Computed values

NiFe3O5F in P21 by r²SCAN+U => energy of the lowest non-altermagnetic order relative to the lowest altermagnetic order 18.7 meV per magnetic atom, average altermagnetic spin splitting 0.035 eV, max. AM spin splitting 0.17 eV
Np2AgAu3Ge4 in P-4m2 by r²SCAN => magnetic moment per atom 0.00 μB per atom
orthorhombic CsVTeO6 in #46 by r²SCAN => V/N 14.3 Å3/atom
Fe2HfAl in Fm-3m, no spin by r²SCAN => ΔHf -0.13 eV/atom
rhombohedral FeAl3O6 in #167 by r²SCAN+U => ΔHf -2.94 eV/atom
monoclinic AgAuIn2Se4 in #7 by HSE06 => computed band-gap energy 1.76 eV
tetragonal LiMn2FeO4 in #82 by r²SCAN+U => computed band-gap energy 1.56 eV
orthorhombic RbMnCrSe2 in #66 by HSE06 => computed band-gap energy 1.74 eV